compound; case; method; remark; result
bare NiSi(010), in the setting Pnma, whose b is the shortest axis; "C atom (bonded to 3 F and C; one of 2 alike) of intact adsorbed hexafluoroacetylacetone (enol), coverage 0.89 per nm²"; PBEsol ΔSCF on r²SCAN+rVV10 geometries; "not checked against measurements; the thin slab distorts; the surface is metastable, as it has a lower form"; core-level C 1s binding-energy shift (relative to C bonded to 3 F and C in gaseous Hhfac, 1.32, 1.34, 1.35 and 1.54 Å from its heavy neighbours, after adding the adsorbate-free surface's work function) -2.18 eV
polar o-phase HfO2 with Si on 6.25% of cation sites, the dopants occupying neighbouring cation planes one after another, perpendicular to the Pca2_1 c axis; stress-free, Hf30Si2O64 cell, uniform polarization reversal with oxygen crossing the cation planes, through Pbcm; DFT (LDA); not checked against measurements; "switching barrier Eb 193.0 meV per formula unit; energy of the switched state referenced to the as-built state, dopants staying on the same sites 0.0 meV per formula unit; c-axis spontaneous polarization, half the polarization change on switching 75.0 μC/cm²"
F on O's site in amorphous InGaZnO4 of low density (4.75 g/cm³); -; HISS; "a learned potential made the glass; not checked against measurements; the sites that gave a value needn't be typical"; std. dev. of ΔEr among sites (O vacancy filling, reactant ½F2, charge state +2 to +1, Fermi level at the CB minimum) 0.53 eV
amorphous Ru50Zr50 with one Ru atom replaced by Ir; mean over sites; DFT-r2SCAN; "not checked against measurements; a learned potential made the glass; sites were chosen for an easy hop of the host's atom"; "binding energy to a neighboring Ru vacancy (positive = attractive) 0.03 eV; migration barrier into a neighboring Ru vacancy 1.14 eV"
the gas-phase reaction RuF4 → RuF3 + F; -; CCSD(T)//PBE0-D3(BJ); not checked against measurements; bond dissociation enthalpy, ΔH_298 338.4 kJ mol⁻¹
orthorhombic WP; r2SCAN structure, axes b < a < c; LAK; -; "areal ballistic conductance for transport normal to the (001) plane 0.305 ×10¹⁵ S/m²; areal ballistic conductance for transport normal to the (100) plane 0.486 ×10¹⁵ S/m²; areal ballistic conductance for transport normal to the (010) plane 0.421 ×10¹⁵ S/m²; areal ballistic conductance for transport normal to the (110) plane 0.444 ×10¹⁵ S/m²; areal ballistic conductance for transport normal to the (101) plane 0.419 ×10¹⁵ S/m²; areal ballistic conductance for transport normal to the (011) plane 0.410 ×10¹⁵ S/m²"
gas-phase reaction GeCl4 + NH3 → GeCl3(NH2) + HCl; -; transition-state theory on CCSD(T)//PBE0-D3(BJ); "not checked against measurements; the barrier from the reactants' complex may be much higher"; "base-10 logarithm of the per-molecule reaction rate in s⁻¹ at 200 °C and p(co-reactant) = 100 Pa -5.4; base-10 logarithm of the per-molecule reaction rate in s⁻¹ at 300 °C and p(co-reactant) = 100 Pa -4.0; base-10 logarithm of the per-molecule reaction rate in s⁻¹ at 400 °C and p(co-reactant) = 100 Pa -3.0"
gaseous HfF(NH3); name: amminefluorohafnium; ωB97X-D3(BJ); -; "zero-point energy correction 1.041 eV; lowest vibrational frequency in the harmonic approximation 28 cm-1; highest ν_harm 3553 cm-1"